Compound, Symmetry, System, Theory, Remark, Result
ZnHgSTe, R3m, on the lattice of CdHgSTe, LDA, -, lowest zone-centre optic mode frequency (negative when imaginary) 36.99 cm-1
trigonal Hg₄SSe₂Te, #156, -, PBEsol, -, lowest zone-centre optic mode frequency (negative when imaginary) 16.01 cm-1
Li2NbBiO6, R-3, +2.25% biaxial strain in the (0001) plane, PBE, -, lowest zone-centre optic mode frequency (negative when imaginary) 69.32 cm-1; average high-frequency dielectric constant 7.189; polarization-averaged long-wavelength refractive index 2.681
orthorhombic Al₆TaTi, #65, -, PET-OMAD-S (machine-learned potential), -, lowest zone-centre optic mode frequency (negative when imaginary) 124.0 cm-1
cubic Ta₃HfC₄, #221, -, PBE, -, lowest zone-centre optic mode frequency (negative when imaginary) 147.6 cm-1
tetragonal Hg₄MgS₅, #119, -, MACE-MPA-0 (machine-learned potential), -, lowest zone-centre optic mode frequency (negative when imaginary) 22.15 cm-1
rock-salt HfN, #225, ε_biax = +2.25% in the (001) plane, MACE-MPA-0 (machine-learned potential), -, lowest zone-centre optic mode frequency (negative when imaginary) 360.4 cm-1
orthorhombic MgCd₄Te₅, #44, -, MACE-MPA-0 (machine-learned potential), -, lowest zone-centre optic mode frequency (negative when imaginary) 27.42 cm-1
cubic AuCu₂Sb, #216, -, MACE-MPA-0 (machine-learned potential), -, lowest zone-centre optic mode frequency (negative when imaginary) 57.28 cm-1
Al4As3P, P-43m, -, PBE, -, lowest zone-centre optic mode frequency (negative when imaginary) 99.67 cm-1
wurtzite CuI, -, -, PBE+D3(BJ), -, lowest zone-centre optic mode frequency (negative when imaginary) 32.05 cm-1
orthorhombic SnGeO₄, #65, applied [010]–[001] shear of +2.25%, PBE, -, lowest zone-centre optic mode frequency (negative when imaginary) 120.4 cm-1
tetragonal AgIn₂Sr, #123, +3% axial strain along [100] at fixed cross-section, PBEsol, -, lowest zone-centre optic mode frequency (negative when imaginary) 66.56 cm-1
rhombohedral HfZrGeN, #160, -, PET-MAD-S 1.6 (machine-learned potential), -, lowest zone-centre optic mode frequency (negative when imaginary) 120.9 cm-1
cubic La₄SbBi₃, #221, -, AM05, "doubtful: the k-mesh, or the interpolation on it, may be too coarse", lowest zone-centre optic mode frequency (negative when imaginary) 47.28 cm-1
Mo2S2SeTe, P3m1, +1% biaxial strain in the (0001) plane, LDA, -, lowest zone-centre optic mode frequency (negative when imaginary) 28.69 cm-1
tetragonal AgTlI₂, #123, -, LDA, -, lowest zone-centre optic mode frequency (negative when imaginary) -36.80 cm-1
tetragonal AlCo₂Ti, #123, [001] axis strained uniaxially by -0.8%, PBEsol, -, lowest zone-centre optic mode frequency (negative when imaginary) 199.1 cm-1
monoclinic Fe₃Ru₃La₂Si₄, #10, -, PBEsol, -, lowest zone-centre optic mode frequency (negative when imaginary) -72.72 cm-1
trigonal CrAuSe₂, #164, -, MACE-MPA-0 (machine-learned potential), -, lowest zone-centre optic mode frequency (negative when imaginary) -42.84 cm-1
rock-salt CdO, -, +1.6% axial strain along [110] at fixed cross-section, PBE, -, lowest zone-centre optic mode frequency (negative when imaginary) 211.2 cm-1
SnSi2Ge3, Imm2, "+2.4% biaxial strain in the (001) plane, other dimensions held", MACE-MPA-0 (machine-learned potential), -, lowest zone-centre optic mode frequency (negative when imaginary) 74.09 cm-1
Ba2CaMoO6, Fm-3m, "+3% biaxial strain in the (001) plane, other dimensions held", PBE, -, lowest zone-centre optic mode frequency (negative when imaginary) -96.20 cm-1; average high-frequency dielectric constant 4.725; polarization-averaged long-wavelength refractive index 2.174; birefringence n∥ − n⊥ relative to the optic axis 0.003
AuScZn2, Fm-3m, -, PET-MAD-S 1.6 (machine-learned potential), -, lowest zone-centre optic mode frequency (negative when imaginary) 114.2 cm-1